DFT results

Calculations on Mo2 V3 (11-20) [No. 166] (4.2-Å-thick slab) with MS-B86bl yield a density of states within about 0.2 eV of the Fermi level of 1.569 states/eV per atom. Calculations on Br4 Cl2 Ni1 Rb2 [No. 139] with MACE-MPA-0 (machine-learned potential) yield an elastic constant C44 of 6.39 GPa, a Poisson's ratio (Hill average) of 0.321, a longitudinal speed of sound in a polycrystal of 2.142 km/s, a transverse speed of sound in a polycrystal of 1.101 km/s and an elastic Debye temperature of 117.8 K.